Simulation summary

Formula  Space group  System  Method  Result
Mg2ZnTe3  Cc, monoclinic  -  a learned potential, on slabs that it relaxed and DFT didn't  mean surface energy γ of the equilibrium morphology (slabs relaxed by ML force field, not by DFT) 0.45 J/m²; percentage area of the dominant form in the equilibrium habit, from slabs optimised with a machine-learned interatomic potential and not DFT 33 %; flatness of the equilibrium crystal shape from slabs relaxed with a machine-learning potential rather than DFT 1.03; Wulff shape elongation (MLIP-relaxed slabs, no DFT relaxation) 1.002; Wulff shape sphericity (MLIP-relaxed slabs, no DFT relaxation) 0.90
hexagonal ZrO  -  -  a learned potential, on slabs that it relaxed and DFT didn't  mean surface energy γ of the equilibrium morphology (slabs relaxed by ML force field, not by DFT) 1.923 J/m²; percentage area of the dominant form in the equilibrium habit, from slabs optimised with a machine-learned interatomic potential and not DFT 56 %; flatness of the equilibrium crystal shape from slabs relaxed with a machine-learning potential rather than DFT 1.1; Wulff shape elongation (MLIP-relaxed slabs, no DFT relaxation) 1; Wulff shape sphericity (MLIP-relaxed slabs, no DFT relaxation) 0.93
CuFeO3  R-3, rhombohedral  -  a learned potential, on slabs that it relaxed and DFT didn't  mean surface energy γ of the equilibrium morphology (slabs relaxed by ML force field, not by DFT) 0.94 J/m²; percentage area of the dominant form in the equilibrium habit, from slabs optimised with a machine-learned interatomic potential and not DFT 30 %; flatness of the equilibrium crystal shape from slabs relaxed with a machine-learning potential rather than DFT 1.37; Wulff shape elongation (MLIP-relaxed slabs, no DFT relaxation) 1; Wulff shape sphericity (MLIP-relaxed slabs, no DFT relaxation) 0.94
Ba2V2O7  P-1, triclinic  -  a learned potential, on slabs that it relaxed and DFT didn't  mean surface energy γ of the equilibrium morphology (slabs relaxed by ML force field, not by DFT) 0.56 J/m²; percentage area of the dominant form in the equilibrium habit, from slabs optimised with a machine-learned interatomic potential and not DFT 30 %; flatness of the equilibrium crystal shape from slabs relaxed with a machine-learning potential rather than DFT 1.08; Wulff shape elongation (MLIP-relaxed slabs, no DFT relaxation) 1.038; Wulff shape sphericity (MLIP-relaxed slabs, no DFT relaxation) 0.85
alpha-quartz SiO2  P3221  face: (0 0 1)  a learned potential, on slabs that it relaxed and DFT didn't  mean surface energy γ of the equilibrium morphology (slabs relaxed by ML force field, not by DFT) 1.34 J/m²; percentage area of the dominant form in the equilibrium habit, from slabs optimised with a machine-learned interatomic potential and not DFT 100 %; flatness of the equilibrium crystal shape from slabs relaxed with a machine-learning potential rather than DFT 1.113; Wulff shape elongation (MLIP-relaxed slabs, no DFT relaxation) 1; Wulff shape sphericity (MLIP-relaxed slabs, no DFT relaxation) 0.80; {001} contribution to the surface area of the equilibrium crystal shape (ECS), from slabs optimized with an ML potential rather than DFT 0.00 %
Ag8Au  I4/mmm  -  a learned potential, on slabs that it relaxed and DFT didn't  mean surface energy γ of the equilibrium morphology (slabs relaxed by ML force field, not by DFT) 1.313 J/m²; percentage area of the dominant form in the equilibrium habit, from slabs optimised with a machine-learned interatomic potential and not DFT 47 %; flatness of the equilibrium crystal shape from slabs relaxed with a machine-learning potential rather than DFT 1; Wulff shape elongation (MLIP-relaxed slabs, no DFT relaxation) 1; Wulff shape sphericity (MLIP-relaxed slabs, no DFT relaxation) 0.95
CdGeO3  C2/c  -  a learned potential, on slabs that it relaxed and DFT didn't  mean surface energy γ of the equilibrium morphology (slabs relaxed by ML force field, not by DFT) 0.94 J/m²; percentage area of the dominant form in the equilibrium habit, from slabs optimised with a machine-learned interatomic potential and not DFT 47 %; flatness of the equilibrium crystal shape from slabs relaxed with a machine-learning potential rather than DFT 1.2; Wulff shape elongation (MLIP-relaxed slabs, no DFT relaxation) 1.28; Wulff shape sphericity (MLIP-relaxed slabs, no DFT relaxation) 0.89
Cr2Te4O11  P2_1/c, monoclinic  -  a learned potential, on slabs that it relaxed and DFT didn't  mean surface energy γ of the equilibrium morphology (slabs relaxed by ML force field, not by DFT) 0.92 J/m²; percentage area of the dominant form in the equilibrium habit, from slabs optimised with a machine-learned interatomic potential and not DFT 34 %; flatness of the equilibrium crystal shape from slabs relaxed with a machine-learning potential rather than DFT 1.09; Wulff shape elongation (MLIP-relaxed slabs, no DFT relaxation) 1.07; Wulff shape sphericity (MLIP-relaxed slabs, no DFT relaxation) 0.94